Computed values

With PBEsol, we obtain for In5AsSb4 [R-3m] (at 4 GPa) a volume of 25.0 Å³/atom.
With MACE-MPA-0 (machine-learned potential), we obtain for Sr$_{4}$Li$_{3}$AgTe$_{4}$F$_{4}$ [I$\bar{4}$2m] a volume of 22.7 Å³/atom.
With PBEsol, we obtain for Ba$_{4}$SbTe$_{2}$Cl [I4/mmm] a volume of 40.7 Å³/atom.
Calculations on Si$_{2}$HCl$_{5}$ [P2$_{1}$/c] (0.5 GPa) with r2SCAN+D3(BJ)-ATM yield a volume of 24.8 Å³/atom.